Simulation summary

* CdZn4S5 [P3m1, No. 156], S on the Cd site (SCd), at (0, 0, 0), Wyckoff 1a: r²SCAN with HSE06 band edges (remark: further charges may be stable) unpaired electron count at charge +2 0.00, unpaired electron count at charge +1 1, unpaired electron count at charge 0 0.00
* Ti2Ni2GaSb [I-42d, No. 122], Ga vacancy (VGa): r²SCAN with HSE06 band edges (remark: further charges may be stable) unpaired electron count at charge +3 0.00, unpaired electron count at charge +2 1, unpaired electron count at charge +1 2